Computed values

## gas-phase conversion of IrCl3 to Ir(HCOO)Cl2 via protonolysis by HCOOH with release of HCl
ωB97M-V//ωB97X-D3(BJ) results
remark: this method missed its lab check on transition metals' reaction enthalpies; strong spin-orbit coupling is left out
ΔH of reaction at 298 K: -28.9 kJ mol⁻¹
ΔG<sub>r</sub> at 1 bar and 100 °C: -14.2 kJ mol⁻¹
ΔG<sub>r</sub> at 1 bar and 200 °C: -10.6 kJ mol⁻¹
ΔG<sub>r</sub> at 1 bar and 300 °C: -7.3 kJ mol⁻¹
ΔG<sub>r</sub> at 1 bar and 400 °C: -4.1 kJ mol⁻¹

## adsorbate-free Ir(111), band of the scissor of SiH2 bonded to three Ir (one mode per cell) at the reacting site before the step SiH3* → SiH2* + H* (earlier: SiH4 dissociates at its bond to H), 1.0 nm² supercell
rev-vdW-DF2 results
remark: not checked against measurements; one H had left the Si atom beforehand, which the equation doesn't show
surface-normal component of the infrared intensity per cell: 48 km/mol

## amorphous In-Ga-Zn-O (In:Ga:Zn = 1:1:4), In atom (with a share of the trapped electrons; neighbours O at 2.07, 2.18, 2.41, 2.46 and 2.55 Å; nearest metal In at 2.94 Å; 3.82 Å from the defect) at interstitial H (charge -1; as a hydroxyl; nearest metals Zn at 2.5 Å, Zn at 2.5 Å, Zn at 2.5 Å, Zn at 2.8 Å and Ga at 3.2 Å)
HSE06 ΔSCF on r²SCAN geometries results
remark: not checked against measurements; a learned potential made the glass; it may ionize in a larger cell; metals trap two of the electrons, and in HSE06 such forms are almost never as stable as charge +1; without the cell's charged background, about 0.2 eV higher per unit of positive charge
In 3d BE shift vs. mean In BE of the defect-free film: -0.76 eV

## clean (100) surface of NiO, reaction Ni* + 2 HCl(g) + 2 PMe3(g) → Ni vacancy holding 2 H + NiCl2(PMe3)2(g) at a top Ni atom (originally bonded to 5 O), surface unit cell of 1.38 nm²
HSE06-D3(BJ)//r²SCAN+rVV10 results
remark: not checked against measurements; another spin state is close in energy
ΔE<sub>rxn</sub> per atom removed (overall reaction): -2.30 eV

## reaction Rh(cod)(Cp)* → Rh(cyclo[CCH2CH2CHCHCH2CH2CH])(Cp)* + H* on Rh(211) precovered with 1.1 (Cp) per nm², 1.78 nm² cell, cod: 1,5-cyclooctadiene
RPBE//rev-vdW-DF2 results
E<sub>TS</sub> relative to the gas-phase reactant: 2.34 eV
ΔE<sub>TS</sub> relative to the clean surface (gas-phase reference for both): 1.79 eV

## w-indium nitride, N vacancy, direction-averaged, defect charge +1, carrier-phonon scattering not included
HSE06 (partly with r²SCAN force constants) + T-matrix and Boltzmann transport results
remark: the same calculation in r2SCAN missed its lab check on dopants that give free carriers; the defect's scattering is probably a little low; a lower structure may have been missed; this charge state may not be the stable one
defect density required to reduce the lattice thermal conductivity by 10% at 300 K: 2.3e+18 cm⁻³
defect density required to reduce the lattice thermal conductivity by 50% at 300 K: 3.6e+19 cm⁻³

## rutile tin dioxide, platinum-for-tin substitution
hybrid DFT (HSE06) results
remark: spin-orbit coupling matters here, and is left out; less sure for a partly filled d or f shell; the host's gap may be too narrow
(+/0) charge transition level above the VBM: 0.82 eV
(+/0) charge transition level below the CBM: 2.04 eV

## cuprite (cuprous oxide), hydrogen interstitial defect, Cs-symmetric defect, net charge +1
PBEsol at r²SCAN's lattice results
remark: the structure may be metastable in r2SCAN
H–O bond length at the defect: 0.994 Å
H···O distance from the defect H atom to the nearest acceptor it points toward: 2.34 Å

## Ni_Ta substitutional defect in amorphous Ni<sub>50</sub>Ta<sub>50</sub>, averaged over the different sites
DFT (r2SCAN) results
remark: a learned potential made the glass
Bader partial charge of nickel: -0.59 e
atomic volume of Ni from Bader analysis: 13.6 Å³
local moment on the Ni atom: 0 μB
distance from Ni to its nearest neighbor: 2.43 Å

## a (001) superlattice of perovskite BaTiO3 and BaZrO3, 1 and 1 cation planes in turn, stress-free, space group Amm2
DD-PBE0 on r²SCAN+rVV10 geometries results
remark: not checked against measurements
calculated E<sub>gap</sub>: 4.5 eV

## 2H-aluminum nitride, germanium-for-aluminum substitution neighboring a silicon-for-aluminum substitution, charge -1, spin 1/2, about Cs symmetry, nucleus: Ge with 2 N at 2.03 Å, part of the defect and with the most spin
hybrid DFT (HSE06) results
remark: this charge is never the stable one
C<sub>Q</sub>(⁷³Ge): 61.2 MHz
quadrupolar asymmetry parameter η<sub>Q</sub>: 0.22
spin-up minus spin-down electron count in the atom's Voronoi cell: 0.443 electrons
spin-up minus spin-down p occupation in the atom's PAW sphere: 0.249 electrons
N<sub>d</sub>↑ − N<sub>d</sub>↓ in the atom's PAW sphere: 0.008 electrons

## AlI<sub>3</sub> on Al/Ir-terminated IrAl(110) with 4.9 preadsorbed I atoms/nm², 1.02 nm² surface supercell
RPBE//rev-vdW-DF2 results
remark: the same calculation in rev-vdW-DF2 missed its lab check on clean surfaces; it may split as it lands
change in adsorption energy relative to the clean surface (positive = weaker binding): 3.02 eV

## rutile titanium dioxide (P4<sub>2</sub>/mnm, #136), copper-for-titanium substitution, spin magnetic moments of 5 and 4 μB in charge states +2 and +1, respectively, metastable in charge state +1
HISS + one-dimensional multiphonon theory with HSE06 coupling results
remark: the same atoms are lower as another defect; depends on the cell's size; the host also self-traps holes; from an extrapolated curve; such values missed their lab check badly, and real capture can be far faster
direct multiphonon hole capture cross-section at 300 K, charge state +1: 6.2e-15 cm²

## Cl diffusion along the coincidence interface of Mo(110) with bcc Ta(110), matched at 9:8 surface cells, rotated by 19.5°, Ta strained by 1.1% and 1.1%
DFT (r2SCAN) results
remark: this method missed its lab check; an idealized interface; metastable, as the host can rebuild around the defect; an atom of the conductor has entered the other material
excess energy of the Cl_Mo–V_Mo defect complex over the most favorable Cl state there: 0.76 eV

## monoclinic ZrO2 (P21/c), Hf on Zr's site next to N on O's site, charge +2, spin 1/2, on the O site with 3 Zr at a mean 2.09 Å, about C1 symmetry, nucleus: O with 1 Hf at 2.06 Å and 2 Zr at 2.08 to 2.13 Å, 2.71 Å from the atom with the most spin
hybrid DFT (HSE06) results
oxygen-17 hyperfine interaction tensor eigenvalue closest to zero: -4.04 MHz
principal component of A(¹⁷O) with the second-largest magnitude: -4.10 MHz
¹⁷O A-tensor eigenvalue of largest magnitude: -17.3 MHz
core spin-polarisation contribution to A<sub>iso</sub>(¹⁷O): 3.46 MHz

## layered hexagonal (held flat) AlN with Zr on 6.25% of the cation sites and compensating vacancies on 2.08% of the cation sites, clamped to the wurtzite phase's (0001) plane at +1% biaxial strain, one quasi-random Al44Zr3N48 cell
r²SCAN+rVV10 results
average volume per cation: 19.21 Å³
lattice parameter ratio c/a: 1.379
half the trace of the in-plane stress tensor (tensile positive): -22.2 GPa

## a single Mo adatom on monolayer 1T-HfSe2
transition-state theory on HSE06//r²SCAN+rVV10 with r²SCAN+rVV10's prefactor results
remark: the same calculation in r2SCAN+rVV10 missed its lab check on barriers; assumes that the spin changes freely along the path
k<sub>hop</sub> per path along the easiest direction (T = 25 °C): 8.9e-08 s⁻¹
k<sub>hop</sub> per path along the easiest direction (T = 100 °C): 0.00085 s⁻¹
k<sub>hop</sub> per path along the easiest direction (T = 250 °C): 30 s⁻¹
k<sub>hop</sub> per path along the easiest direction (T = 400 °C): 9800 s⁻¹

## amorphous In-Zn-O with In:Zn = 1:3, O atom (bonded to 2 In and 2 Zn; 3.91 Å from the defect) at an O vacancy with one H 3.9 Å away (charge -1; as H on metal; the missing O was bonded to 1 In and 3 Zn; the metals nearest to the vacant site are Zn at 1.5 Å, Zn at 1.7 Å, Zn at 1.8 Å, Zn at 2.6 Å and Zn at 2.9 Å)
DFT (r2SCAN) results
remark: such values missed their lab check; a learned potential made the glass; metals trap two of the electrons, and in HSE06 such forms are almost never as stable as charge +1; the sign means little, as η is near 1
¹⁷O NMR quadrupolar coupling parameter C_Q: -2.15 MHz
η<sub>Q</sub>: 0.96

## C vacancy near the interface of SiO<sub>2</sub> on the polar faces of 4H-SiC (model 3), 0.7 Å from interface 2 toward the 4H-SiC bulk, C face (000-1) of 4H-SiC in contact with SiO<sub>2</sub>, Si-coordinated site, CN = 4
TASK results
remark: one site in one model; the defect moves or rebonds away from this site; includes a wider rearrangement of the stack; not converged with the cell's size; the same calculation in HSE06 missed its lab check
effective correlation energy U_eff at charge state +1: -3.47 eV

## In3AlAs4 (P-43m), Bi on As's site, an ordered alloy, with the pure elements as reservoirs
rev-vdW-DF2 with HSE06 band edges results
remark: not checked against measurements
defect formation energy at mid-gap: 1.16 eV
most stable charge state with the Fermi level at midgap: 0.00 e

## monoclinic hafnium oxide, lutetium-for-hafnium substitution neighboring an yttrium-for-hafnium substitution, charge -1, spin 1/2, about C1 symmetry, nucleus: Hf with 7 O at 2.05 to 2.21 Å, 2.1 Å from the atom with the most spin
PBEsol on HSE06 geometries results
remark: this charge is never the stable one; the isotropic part lacks core polarization
Hf-177 isotropic HFCC: -15.3 MHz
dipolar ¹⁷⁷Hf hyperfine coupling constant T (A∥ = a<sub>iso</sub> + 2T): -0.42 MHz

## an O vacancy near the interface of amorphous HfO2 on amorphous SiO2 (model 2), 5.3 Å into the amorphous SiO2 from interface 1, total charge 0, reaction: Si-Si + HF → Si-F + H-Si
r²SCAN+rVV10 results
remark: one path at one site in one model; not checked against measurements
barrier for the forward reaction: 1.20 eV
activation energy of the reverse reaction: 3.34 eV
E<sub>FS</sub> − E<sub>IS</sub>: -2.13 eV

## aqueous Si(SiH<sub>3</sub>)<sub>3</sub>–Cl + H<sub>3</sub>O⁺ acid hydrolysis reaction (Si–Cl cleavage, cluster model of Si following a halogen etch), no further explicit waters, etchant at 1 mol/L, direct path with no adduct
r²SCAN-D4/SMD//B3LYP-D4 results
remark: this method missed its lab check; with so few waters the barrier may be far off
Δ‡G at 25 °C (greatest increase from the reactants or any preceding local minimum): 184.7 kJ mol⁻¹
base-10 logarithm of the per-bond Eyring rate in s⁻¹ at 25 °C and an etchant concentration of 1 mol L⁻¹: -19.6

## amorphous Ga-Zn-O with Ga:Zn = 1:1, mean spectrum of 8 random O atoms, quenched sample no. 7, free of defects, convolved with a 1 eV broadening function, energies calibrated on the observed peak of ZnO
r²SCAN with a full core hole results
remark: such values missed their lab check; a learned potential made the glass
O K-edge onset energy (σ = 0.25 Mb): 532.41 eV
center of mass of the O K-edge XAS spectrum between 528 and 548 eV: 538.66 eV
oxygen K-shell absorption peak energy E<sub>p</sub> (only peak): 534.7 eV